First-principles data

monoclinic FeNpO4 in #14 was studied in r2SCAN+U, where its 2p orbital population per O atom (occupied states) equals 4.6 and its occupied O 2p band center relative to the valence band maximum equals -3.81 eV. monoclinic CaEu2NbO6 in #14 was studied in DFT (r2SCAN), where its 2p orbital population per O atom (occupied states) equals 4.9 and its occupied O 2p band center relative to the Fermi level equals -3.91 eV. rhombohedral LiGdTe2 in #166 was studied in r2SCAN+rVV10, where its 5d orbital population per Gd atom (occupied states) equals 1.9, its 4f orbital population per Gd atom (occupied states) equals 7.1, its occupied Gd 4f band center relative to the valence band maximum equals -5.18 eV, its 5s orbital population per Te atom (occupied states) equals 1.7, its occupied Te 5s band center relative to the valence band maximum equals -10.34 eV and its 5p orbital population per Te atom (occupied states) equals 4.8. trigonal BaCaCu2Ga2 in #164 was studied in DFT (r2SCAN), where its 5p orbital population per Ba atom (occupied states) equals 6.0, its occupied Ba 5p band center relative to the Fermi level equals -13.80 eV, its 3d orbital population per Cu atom (occupied states) equals 9.8, its occupied Cu 3d band center relative to the Fermi level equals -2.90 eV, its 4s orbital population per Ga atom (occupied states) equals 1.6 and its occupied Ga 4s band center relative to the Fermi level equals -6.03 eV. orthorhombic LaNiGa in #62 was studied in DFT (r2SCAN), where its 5d orbital population per La atom (occupied states) equals 2.4, its occupied La 5d band center relative to the Fermi level equals -2.30 eV, its 4f orbital population per La atom (occupied states) equals 0.2, its occupied La 4f band center relative to the Fermi level equals -1.47 eV, its 3d orbital population per Ni atom (occupied states) equals 8.8 and its occupied Ni 3d band center relative to the Fermi level equals -1.82 eV. tetragonal MgMo2Ir3 in #123 was studied in DFT (r2SCAN), where its 4d orbital population per Mo atom (occupied states) equals 5.2, its occupied Mo 4d band center relative to the Fermi level equals -3.03 eV, its 5d orbital population per Ir atom (occupied states) equals 8.0 and its occupied Ir 5d band center relative to the Fermi level equals -3.17 eV. Within r2SCAN+rVV10, orthorhombic CsZnSbTe3 in #63 is found to have a 5p orbital population per Sb atom (occupied states) of 2.7, a 5s orbital population per Te atom (occupied states) of 1.9, an occupied Te 5s band center relative to the Fermi level of -10.90 eV, a 5p orbital population per Te atom (occupied states) of 4.7 and an occupied Te 5p band center relative to the Fermi level of -2.24 eV. orthorhombic Dy4Ni13C4 in #65 was studied in DFT (r2SCAN), where its 5d orbital population per Dy atom (occupied states) equals 2.3, its occupied Dy 5d band center relative to the Fermi level equals -2.93 eV, its 3d orbital population per Ni atom (occupied states) equals 8.8, its occupied Ni 3d band center relative to the Fermi level equals -2.17 eV, its 2p orbital population per C atom (occupied states) equals 3.5 and its occupied C 2p band center relative to the Fermi level equals -5.61 eV. orthorhombic Ca7Pt2Ag2 in #44 was studied in DFT (r2SCAN), where its 5d orbital population per Pt atom (occupied states) equals 9.5, its occupied Pt 5d band center relative to the Fermi level equals -3.02 eV, its 4d orbital population per Ag atom (occupied states) equals 9.9 and its occupied Ag 4d band center relative to the Fermi level equals -5.17 eV. Within DFT (r2SCAN), monoclinic Mn2Pd8Zn in #12 is found to have a 3d orbital population per Mn atom (occupied states) of 5.4, an occupied Mn 3d band center relative to the Fermi level of -3.09 eV, a 4d orbital population per Pd atom (occupied states) of 9.4, an occupied Pd 4d band center relative to the Fermi level of -2.61 eV, a 3d orbital population per Zn atom (occupied states) of 10 and an occupied Zn 3d band center relative to the Fermi level of -6.97 eV. trigonal La3PSe2 in #164 was studied in r2SCAN+rVV10, where its 5d orbital population per La atom (occupied states) equals 2.0, its 4f orbital population per La atom (occupied states) equals 0.2, its occupied La 4f band center relative to the Fermi level equals -2.38 eV, its 3p orbital population per P atom (occupied states) equals 3.8, its occupied P 3p band center relative to the Fermi level equals -2.64 eV and its 4p orbital population per Se atom (occupied states) equals 4.5. monoclinic SrCuScSe3 in #11 was studied in DFT (r2SCAN), where its 3d orbital population per Cu atom (occupied states) equals 9.8, its occupied Cu 3d band center relative to the valence band maximum equals -2.21 eV, its 3d orbital population per Sc atom (occupied states) equals 1.6, its 4p orbital population per Se atom (occupied states) equals 5.0 and its occupied Se 4p band center relative to the valence band maximum equals -3.16 eV. Within DFT (r2SCAN), rhombohedral MgTi3Rh4 in #166 is found to have a 3d orbital population per Ti atom (occupied states) of 2.8, an occupied Ti 3d band center relative to the Fermi level of -3.01 eV, a 4d orbital population per Rh atom (occupied states) of 8.4 and an occupied Rh 4d band center relative to the Fermi level of -3.51 eV. monoclinic LaUO2(CN2) in #8 was studied in DFT (r2SCAN), where its 2p orbital population per N atom (occupied states) equals 3.8 and its occupied N 2p band center relative to the valence band maximum equals -6.11 eV. wurtzite aluminum antimonide was studied in r2SCAN+rVV10, where its 3p orbital population per Al atom (occupied states) equals 1.9, its 5s orbital population per Sb atom (occupied states) equals 1.4, its occupied Sb 5s band center relative to the valence band maximum equals -9.56 eV, its 5p orbital population per Sb atom (occupied states) equals 3.6 and its occupied Sb 5p band center relative to the valence band maximum equals -2.67 eV. TaVCr in Imma was studied in DFT (r2SCAN), where its 5d orbital population per Ta atom (occupied states) equals 4.0, its occupied Ta 5d band center relative to the Fermi level equals -2.04 eV, its 3d orbital population per V atom (occupied states) equals 3.9, its occupied V 3d band center relative to the Fermi level equals -1.75 eV, its 3d orbital population per Cr atom (occupied states) equals 5.2 and its occupied Cr 3d band center relative to the Fermi level equals -1.82 eV. monoclinic CsPuCl14 in #5 was studied in r2SCAN+rVV10, where its 5p orbital population per Cs atom (occupied states) equals 6.0, its occupied Cs 5p band center relative to the Fermi level equals -6.28 eV, its 6d orbital population per Pu atom (occupied states) equals 2.5, its 5f orbital population per Pu atom (occupied states) equals 4.8, its occupied Pu 5f band center relative to the Fermi level equals -1.64 eV and its 3p orbital population per Cl atom (occupied states) equals 5.1. tetragonal SrRhAs in #109 was studied in DFT (r2SCAN), where its 4d orbital population per Rh atom (occupied states) equals 8.6, its occupied Rh 4d band center relative to the Fermi level equals -2.19 eV, its 4s orbital population per As atom (occupied states) equals 1.7, its occupied As 4s band center relative to the Fermi level equals -11.24 eV, its 4p orbital population per As atom (occupied states) equals 4.0 and its occupied As 4p band center relative to the Fermi level equals -3.31 eV. Mo2O4(SO4) in P21 was studied in r2SCAN+U, where its 4d orbital population per Mo atom (occupied states) equals 3.6, its occupied Mo 4d band center relative to the valence band maximum equals -5.02 eV, its 3p orbital population per S atom (occupied states) equals 1.2, its occupied S 3p band center relative to the valence band maximum equals -8.28 eV, its 2p orbital population per O atom (occupied states) equals 4.8 and its occupied O 2p band center relative to the valence band maximum equals -4.65 eV. Within DFT (r2SCAN), tetragonal CaAg4 in #87 is found to have a 4d orbital population per Ag atom (occupied states) of 9.9 and an occupied Ag 4d band center relative to the Fermi level of -4.88 eV. Within DFT (r2SCAN), Nb6MnRu5 in Immm is found to have a 4d orbital population per Nb atom (occupied states) of 4.1, an occupied Nb 4d band center relative to the Fermi level of -3.19 eV, a 3d orbital population per Mn atom (occupied states) of 5.8, an occupied Mn 3d band center relative to the Fermi level of -2.07 eV, a 4d orbital population per Ru atom (occupied states) of 7.2 and an occupied Ru 4d band center relative to the Fermi level of -3.42 eV. Within DFT (r2SCAN), Sc4Ta2Ga3C3 in C2/c is found to have a 3d orbital population per Sc atom (occupied states) of 1.8, an occupied Sc 3d band center relative to the Fermi level of -2.24 eV, a 5d orbital population per Ta atom (occupied states) of 3.8, a 4s orbital population per Ga atom (occupied states) of 1.2, an occupied Ga 4s band center relative to the Fermi level of -6.01 eV and a 4p orbital population per Ga atom (occupied states) of 2.3. Within DFT (r2SCAN), tetragonal LaCoSn5 in #123 is found to have a 5d orbital population per La atom (occupied states) of 2.3, an occupied La 5d band center relative to the Fermi level of -3.35 eV, a 4f orbital population per La atom (occupied states) of 0.3, an occupied La 4f band center relative to the Fermi level of -1.32 eV, a 3d orbital population per Co atom (occupied states) of 8.0 and an occupied Co 3d band center relative to the Fermi level of -1.90 eV. tetragonal Zr2FePt3Si4 in #115 was studied in DFT (r2SCAN), where its 3p orbital population per Si atom (occupied states) equals 3.0 and its occupied Si 3p band center relative to the Fermi level equals -4.42 eV. orthorhombic Nb2Ru3Zn in #65 was studied in DFT (r2SCAN), where its 4d orbital population per Nb atom (occupied states) equals 4.0, its occupied Nb 4d band center relative to the Fermi level equals -3.58 eV, its 4d orbital population per Ru atom (occupied states) equals 7.4, its occupied Ru 4d band center relative to the Fermi level equals -3.06 eV, its 3d orbital population per Zn atom (occupied states) equals 10 and its occupied Zn 3d band center relative to the Fermi level equals -7.27 eV. Within r2SCAN+rVV10, trigonal CsAgAl2Br8 in #147 is found to have a 5p orbital population per Cs atom (occupied states) of 6.0, an occupied Cs 5p band center relative to the valence band maximum of -6.99 eV, a 4d orbital population per Ag atom (occupied states) of 9.9, an occupied Ag 4d band center relative to the valence band maximum of -1.79 eV, a 3p orbital population per Al atom (occupied states) of 1.6 and a 4p orbital population per Br atom (occupied states) of 5.4. tetragonal Y2MgRh4P3 in #115 was studied in DFT (r2SCAN), where its 4d orbital population per Y atom (occupied states) equals 2.1, its occupied Y 4d band center relative to the Fermi level equals -3.01 eV, its 4d orbital population per Rh atom (occupied states) equals 8.3, its occupied Rh 4d band center relative to the Fermi level equals -3.15 eV, its 3p orbital population per P atom (occupied states) equals 3.7 and its occupied P 3p band center relative to the Fermi level equals -4.70 eV. Within r2SCAN+U, triclinic LiAg2MnCl6 in #1 is found to have a 4d orbital population per Ag atom (occupied states) of 9.7, an occupied Ag 4d band center relative to the valence band maximum of -2.38 eV, a 3d orbital population per Mn atom (occupied states) of 5.2, an occupied Mn 3d band center relative to the valence band maximum of -3.03 eV, a 3p orbital population per Cl atom (occupied states) of 5.6 and an occupied Cl 3p band center relative to the valence band maximum of -2.54 eV. Within DFT (r2SCAN), tetragonal Rb2PaF6 in #136 is found to have a 2p orbital population per F atom (occupied states) of 5.5 and an occupied F 2p band center relative to the valence band maximum of -6.44 eV. orthorhombic LaNi3Cu in #74 was studied in DFT (r2SCAN), where its 5d orbital population per La atom (occupied states) equals 2.3, its occupied La 5d band center relative to the Fermi level equals -2.48 eV, its 4f orbital population per La atom (occupied states) equals 0.2, its occupied La 4f band center relative to the Fermi level equals -1.65 eV, its 3d orbital population per Ni atom (occupied states) equals 8.9 and its occupied Ni 3d band center relative to the Fermi level equals -1.71 eV. monoclinic BaLa2F8 in #12 was studied in DFT (r2SCAN), where its 2p orbital population per F atom (occupied states) equals 5.6 and its occupied F 2p band center relative to the valence band maximum equals -1.15 eV. Within DFT (r2SCAN), Sr2CaSbO6 in P21/c is found to have a 5s orbital population per Sb atom (occupied states) of 0.6, an occupied Sb 5s band center relative to the Fermi level of -6.91 eV, a 5p orbital population per Sb atom (occupied states) of 1.0, an occupied Sb 5p band center relative to the Fermi level of -3.77 eV, a 2p orbital population per O atom (occupied states) of 5.2 and an occupied O 2p band center relative to the Fermi level of -1.56 eV.